First-principles data

compound & system & method & remark & secant permittivity along c between ±1 MV/cm & electric polarisation induced by a 1 MV/cm field in the less polarisable sense of the c axis [μC/cm²] & stored energy density at 1 MV/cm along c (stiffer field polarity) [J/cm³] & change in c-axis polarization on applying 1 MV/cm along c with the softer polarity [μC/cm²] & c-axis energy storage density (ESD) at 1 MV/cm for the softer polarity [J/cm³] \\
\hline
rutile-structured TiO$_2$ with Ti-site co-substitution of 1 Y and 1 P per 16-f.u. supercell & lowest arrangement found, stress-free, space group P1, the ideal rutile cell's axes a ≤ b, single domain at 0 K and fixed strain & DFT-PBEsol & the same calculation in r2SCAN+rVV10 missed its lab check; the rutile cell can't hold a distortion that may lower it; the cell is polar, so this may be a frozen ferroelectric's response; undoped rutile TiO2 comes out much too soft & 165 & 12.58 & 5.35 & 16.54 & 5.41 \\